Sn3SrSe4 (space group R3m, #160); r2SCAN+rVV10; ΔH_f -0.92 eV atom⁻¹